HfO₂(001) (monoclinic, hydroxylated, bridging OH at 7.6 nm⁻²), N atom (in C8H24N4Ta; bonded to 2 C and Ta, and to Hf of the surface; one of 2 alike) of the adsorbed product of the step O-H* + Ta(NMe2)5 → O-Ta(NMe2)4* + HNMe2, coverage 0.95 per nm² by r2SCAN ΔSCF on r2SCAN+rVV10 geometries (remark: not checked against measurements; the product may have lower forms) -> core-level N 1s binding-energy shift relative to N bonded to 2 C and Ta in gaseous Ta(NMe2)5, a mean over 5 such atoms -0.07 eV, initial state contribution to the N 1s XPS shift relative to N bonded to 2 C and Ta in Ta(NMe2)5 vapour, mean of 5 such atoms 1.01 eV, ΔEFS(N 1s) relative to N bonded to 2 C and Ta in gaseous Ta(NMe2)5, mean over 5 such atoms -1.08 eV
α-cristobalite SiO₂(101) surface with 4.9 single silanol groups per nm², N atom (in C8H24N4O3Ta; bonded to 2 C and Ta; accepting an H bond from O; N-C 1.43 to 1.47 Å, N-Ta 2.17 Å; one of 3 alike) of the adsorbed product of the step O-Ta(NMe2)4* + O3 → O-Ta(NMe2)3(NMeCH2-OOOH)* (earlier: Ta(NMe2)5 binds at O-H and loses NMe2 as HNMe2), coverage 0.61 per nm² by HSE06 ΔSCF on r2SCAN+rVV10 geometries (remark: not checked against measurements; the product may have lower forms) -> core-level N 1s binding-energy shift relative to N bonded to 2 C and Ta in gaseous Ta(NMe2)5, a mean over 5 such atoms 0.54 eV